First-principles data

compound & system & method & remark & nuclear quadrupole coupling constant C_Q of ⁷¹Ga [MHz] & asymmetry parameter of the nuclear quadrupole interaction \\
\hline
amorphous In-Ga mixed oxide with a molar In-to-Ga ratio of 1:2 & Ga atom (bonded to 4 O; 3.88 Å from the defect) at an O vacancy holding two H (charge 0; as two H on metals; the missing O was bonded to 1 In and 2 Ga; nearest metals Ga at 2.0 Å, Ga at 2.2 Å, In at 2.3 Å, Ga at 2.8 Å and Ga at 3.5 Å) & DFT-r2SCAN & such values missed their lab check; a learned potential made the glass & 11.2 & 0.67 \\